DFT results

monoclinic ordered Al<sub>0.5</sub>Sc<sub>0.5</sub>N (C2/m) by DFT (PBE) → calculated band gap 0.79 eV